- PdAuAgIn (space group F-43m): MACE-MPA-0 (machine-learned potential) wavenumber of the lowest-lying optical phonon at the Brillouin zone centre (negative if imaginary) 95.31 1/cm
- Ca2ZrSnO6 (space group P4/mmm): revPBE electron band mass 0.31 m0